DFT results

| crystal | symmetry | system | method | remark | result |
|---|---|---|---|---|---|
| Ir(acac)(CO)2 adsorbed on Ir(111) precovered with 5.0 C2H5 per nm² | - | 1.61 nm² cell, acac: acetylacetonate | rev-vdW-DF2 | - | minimum Ir-Ir bond length between adsorbate and surface 2.68 angstrom; closest C(ads)–Ir(surf) contact 1.94 angstrom; longest carbon-carbon bond length in the adsorbate 1.50 angstrom; iridium–oxygen bond length in the adsorbate 2.06 angstrom; d_max(C-O) within the adsorbate 1.29 angstrom; iridium–carbon bond length in the adsorbate 2.05 angstrom |
| rhombohedral YOF | R-3m | interstitial Ag | r2SCAN with HSE06 band edges | a lower state may be missing; a further charge may be stable | minimum stable charge state -1 e |
| bare Mo(110) surface | - | band of the antisymmetric C-H stretch of CH3 bonded to Al (2 modes per cell) at the reacting site after the step AlMe2(OiPr) → AlMe(OiPr)* + Me*, lateral cell size 1.1 nm² | r2SCAN+rVV10 | not checked against measurements; the product may have lower forms | integrated IR absorption intensity per cell, polarised along the surface normal 5.0 km/mol |
| shorted capacitor of polar (Pca21) Hf0.5Zr0.5O2 (001) on Ti-ended TiN(111) and under Ir(111) | - | 8 cation planes thick, ordered alloy, rock-salt TiN and fcc Ir strained to fit the film, abrupt single-domain model, polarization counted from cubic fluorite, polarized away from the top interface, at the interface that the polarization points away from | r2SCAN+rVV10 | not checked against measurements; the top electrode is strained by up to 6.9%; the film became distorted at an interface | N_contacts/A for Hf(film)–Ir(electrode) 11.4 per nm²; shortest Hf(film)–Ir(electrode) distance 3.40 angstrom; mean contact distance between the film's hafnium and the electrode's iridium atoms 3.50 angstrom |
| zinc-blende gallium arsenide | - | gallium-sulfur pair (GaAs–SAs), charge -1, atom: As with 4 Ga at 2.43 to 2.48 Å, 4.0 Å from the defect | HSE06 ΔSCF on r2SCAN geometries | such values missed their lab check; one k-point can split like atoms by about 0.3 eV | ΔE_B(As 3d) relative to the perfect crystal -0.39 eV |
| amorphous In-Ga-Zn-O (In:Ga:Zn = 10:1:1) | - | In atom (neighbours O at 2.08, 2.09 and 2.16 Å; H at 1.73 Å; nearest metal In at 3.35 Å; 1.73 Å from the defect) at an O vacancy holding one H (charge +1; as H on metal; the missing O was bonded to 4 In; nearest metals In at 2.0 Å, In at 2.5 Å, In at 2.6 Å, In at 3.4 Å and In at 4.2 Å) | LAK ΔSCF on r2SCAN geometries | not checked against measurements; a learned potential made the glass; without the cell's charged background, about 0.2 eV higher per unit of positive charge | indium 3d core-level binding energy minus its mean value in the film without defects 0.40 eV |
| cristobalite-like germanium diselenide | I-42d | boron atom occupying a selenium lattice site (BSe) | r2SCAN+rVV10 with HSE06 band edges | a charge may not be stable | (-1/-2) CTL above the VBM 1.76 eV; (-1/-2) CTL below the CBM 0.61 eV; (-2/-3) CTL above the VBM 1.99 eV; (-2/-3) CTL below the CBM 0.38 eV |
| bare anatase TiO2(101) | - | reaction Ti* + 2 In(CH3)3(g) → [2 In in Ti's place, with 2 CH3 adsorbed]* + Ti(CH3)4(g) at a top Ti atom (originally bonded to 5 O), 1.55 nm² cell | ωB97M-V//r2SCAN+rVV10 | not checked against measurements; a state may be metastable | ΔE_rxn of the conversion 1.76 eV |